DFT results

Crystal; Symmetry; observed; Method; Remark; Result
GdNiGe; Pnma; -; DFT (r2SCAN); -; "max. atomic moment 7.07 Bohr magnetons; magnetic polarization J 0.00 T; magnitude of the spin polarisation P at the Fermi energy 0.00 %; min(E_non-FM) − EFM -7 meV per magnetic atom"
Ag8Zn3CoSc4F28; P-1; -; DFT (r2SCAN); the magnetic order is undecided; "max. atomic moment 2.60 Bohr magnetons; magnetic polarization J 0.06 T; min(E_non-FM) − EFM 0.0 meV per magnetic atom"
MnNi4; I4/m; Ni0.8Mn0.2 (alloy): ordered moment = 0.98 μB (for Mn, 96 K, in 20 kOe field, neutron diffuse scattering), saturation moment per atom = 0.43 μB (96 K, at elevated temperature, not extrapolated to 0 K, magnetization); DFT (PBEsol); -; "max. atomic moment 2.61 Bohr magnetons; magnetic polarization J 0.00 T; magnitude of the spin polarisation P at the Fermi energy 0.00 %; min(E_non-FM) − EFM -73 meV per magnetic atom"
ScTiP; Pnma; -; r2SCAN+rVV10; -; "max. atomic moment 0.66 Bohr magnetons; magnetic polarization J 0.00 T; magnitude of the spin polarisation P at the Fermi energy 0.00 %; min(E_non-FM) − EFM -7 meV per magnetic atom"
Sr4Ca3HgCo4(PO4)8; P1; -; r2SCAN+U; -; "max. atomic moment 2.59 Bohr magnetons; magnetic polarization J 0.00 T; min(E_non-FM) − EFM -2 meV per magnetic atom"
CrTi3Se8; R-3m; -; r2SCAN+rVV10; -; "max. atomic moment 2.71 Bohr magnetons; magnetic polarization J 0.00 T; magnitude of the spin polarisation P at the Fermi energy 0.00 %; min(E_non-FM) − EFM -12 meV per magnetic atom"
FeTi2O5; C2/c; -; r2SCAN+U; -; "max. atomic moment 3.46 Bohr magnetons; magnetic polarization J 0.00 T; min(E_non-FM) − EFM -10 meV per magnetic atom"
FeSbO4; Cmmm; -; r2SCAN+U; -; "max. atomic moment 4.03 Bohr magnetons; magnetic polarization J 0.00 T; min(E_non-FM) − EFM -30 meV per magnetic atom"
Nb8WMo7O32; Fmm2; -; r2SCAN+U; -; "max. atomic moment 1.72 Bohr magnetons; magnetic polarization J 0.02 T; magnitude of the spin polarisation P at the Fermi energy 0.00 %; min(E_non-FM) − EFM -56 meV per magnetic atom"
GaTi7F24; P-1; -; r2SCAN+U; -; "max. atomic moment 0.72 Bohr magnetons; magnetic polarization J 0.19 T; min(E_non-FM) − EFM 2 meV per magnetic atom"
Ga2VO4; Imma; -; r2SCAN+U+rVV10; -; "max. atomic moment 2.14 Bohr magnetons; magnetic polarization J 0.00 T; magnitude of the spin polarisation P at the Fermi energy 0.00 %; min(E_non-FM) − EFM -123 meV per magnetic atom"
Cu16ScIn7O32; C2; -; r2SCAN+U; -; "max. atomic moment 0.63 Bohr magnetons; magnetic polarization J 0.00 T; min(E_non-FM) − EFM -8 meV per magnetic atom"